DFT results

Calculations on Au2GaMg (No. 123) with DFT-r2SCAN yield a compression modulus of 102 GPa.